First-principles data

formula; space group; case; method; remark; result
SbN2Se2; C2/m; -; LDA; -; computed energy band gap 0.0 eV
TlHF2; R-3m; -0.5% [0001] uniaxial strain; HSE; -; computed Eg^dir 5.600 eV
Pd2HgCu3; P4/mmm; -; GGA-PBEsol; -; wavenumber of the lowest-lying optical phonon at the Brillouin zone centre (negative if imaginary) 81.87 cm-1
KTaO2; P63/mmc; -; HISS; -; computed energy band gap 2.5 eV
GeSi3; R3m; biaxial ε∥ = -1.6%, (0001) plane; PBE0; -; computed energy band gap 1.6 eV
W2GeC; P6_3/mmc; -; r²SCAN; -; "volumetric mass density 14.11 g cm⁻³; average nearest-neighbor distance ⟨dNN⟩ 2.272 angstrom; unit cell dimension a 3.174 angstrom; c 12.20 angstrom; average distance from the W site to its 3 nearest neighbors 2.138 angstrom"
MgZn3O4; P-43m; -; LDA; -; mixing energy relative to ZnO and MgO in the F-43m structure -8.892 meV atom⁻¹
LiHfSe2; P-3m1; -; GGA-PBEsol; -; "density of states within about 0.4 eV of the Fermi energy 0.351 states/eV per atom; maximum phonon frequency at Γ (simulation cell) 322.7 cm-1"
Zn4SSeTe2; R3m; -; PET-OMat-S (machine-learned potential); without LO-TO splitting; highest-frequency Γ mode without LO–TO splitting 287 cm-1
Rb2AuCuSe2; C2/m; -2% [001] uniaxial strain; GGA-PBEsol; -; computed energy band gap 1.2 eV
MnAu2Ga; Fm-3m; -; GGA-PBEsol; without LO-TO splitting; highest-frequency Γ mode without LO–TO splitting 171 cm-1
Ni4GeSi; P4/mmm; -; MACE-MPA-0 (machine-learned potential); "doubtful: it relaxed to a cell whose proportions differ from the given one's by over 8%; without LO-TO splitting"; highest-frequency Γ mode without LO–TO splitting 359 cm-1